Calculated properties

| Compound | System | Theory | Remark | Enthalpy change from the free reactants at 298 K [kJ mol⁻¹] |
|---|---|---|---|---|
| the product complex of the gas-phase reaction MoO2Br2 + Si(NH2)3 → MoOBr2 + Si(O)(NH2)3 | doublet; second reactant: a molecular model of a K centre, which is a threefold Si with an unpaired electron; surface modeled: silicon nitride | PW6B95-D3(BJ)//ωB97X-D3(BJ) | not checked against measurements | -363.9 |
| the reactant complex of the gas-phase abstraction ReF6 + CH3 → ReF5 + CH3F | triplet | r²SCAN-D4//ωB97X-D3(BJ) | not checked against measurements; strong spin-orbit coupling is left out | -7.0 |
| reactant complex of the gas-phase reaction CoCp(CO)2 + Si(OH)(OSiH3)3 → Co(OH)(CO)2 + Si(OSiH3)3(cyclo[CHCHCHCHCH]) | singlet; second reactant: a molecular model of a lone silanol; surface modeled: silica | r²SCAN-D4//ωB97X-D3(BJ) | not checked against measurements | -34.1 |
| intermediate minimum on the potential energy surface for the gas-phase ligand exchange NbI5 + TiCl4 → NbClI4 + TiCl3I | singlet, with both the reactant and the product bonds | r²SCAN-D4//ωB97X-D3(BJ) | not checked against measurements | 0.3 |
| reactant complex (RC) of the protolysis Al(C2H5)2(CH3O)(g) + CH3OH(g) → Al(C2H5)(CH3O)2(g) + C2H6(g) | spin singlet | r²SCAN-D4//ωB97X-D3(BJ) | not checked against measurements | -84.8 |
| gas-phase reactant complex of CoCl2 + (CH3)2NNH2 -> Co(CH3N(CH3)NH)Cl + HCl (protolysis) | quartet electronic state | ωB97M-V//ωB97X-D3(BJ) | not checked against measurements | -132.8 |
| reactant complex of the gas-phase ligand exchange Ti(CH3)Cl3 + Al(N(CH3)2)3 → Ti(N(CH3)2)Cl3 + Al(N(CH3)2)2(CH3) | spin singlet | ωB97M-V//ωB97X-D3(BJ) | not checked against measurements | -123.7 |
| reactant complex of the gas-phase reaction Mo(MeCp)(CO)(NO) + Si(OH)(OSiH3)3 → MoH(OSi(OSiH3)3)(MeCp)(CO)(NO) | singlet; second reactant: a molecular model of a lone silanol; surface modeled: silica | r²SCAN-D4//ωB97X-D3(BJ) | not checked against measurements | -170.4 |
| the reactant complex of the gas-phase protolysis InCl3 + HN(CH3)2 → In(N(CH3)2)Cl2 + HCl | singlet | ωB97M-V//ωB97X-D3(BJ) | not checked against measurements | -145.6 |
| the product complex of the gas-phase abstraction NbH3Cp2 + O → NbH2Cp2 + OH | triplet | PW6B95-D3(BJ)//ωB97X-D3(BJ) | not checked against measurements | -197.5 |
| reactant complex (RC) of the protolysis Hf(OH)2Cl2(g) + H2O(g) → Hf(OH)3Cl(g) + HCl(g) | spin singlet | PBE0-D3(BJ)//ωB97X-D3(BJ) | not checked against measurements | -58.4 |
| the reactant complex of the gas-phase insertion MoI4 + SiCl2 → Mo(SiCl2I)I3 | triplet | PBE0-D3(BJ)//ωB97X-D3(BJ) | not checked against measurements | -35.1 |
| intermediate minimum on the potential energy surface for the gas-phase ligand exchange NiCl2 + AlI3 → NiClI + AlClI2 | triplet PES, product bonds already made and reactant bonds still in place | ωB97M-V//ωB97X-D3(BJ) (ωB97X-V for some structures) | not checked against measurements | -169.6 |
| gas-phase complex formed between NbBr5 and CH3CH(CH3)OH before protolysis releases HBr and leaves Nb(CH3CH(CH3)O)Br4 | spin singlet | r²SCAN-D4//ωB97X-D3(BJ) | not checked against measurements | -79.4 |
| the reactant complex of the gas-phase protolysis MoI4 + (CH3)3CNH2 → Mo((CH3)3CNH)I3 + HI | triplet | ωB97M-V//ωB97X-D3(BJ) | not checked against measurements | -88.7 |
| intermediate minimum on the potential energy surface for the gas-phase ligand exchange PtF6 + SiCl4 → PtClF5 + SiCl3F | triplet, whose only reacting bonds are the old Pt-F and the new Si-F | PBE0-D3(BJ)//ωB97X-D3(BJ) | not checked against measurements; strong spin-orbit coupling is left out | -57.0 |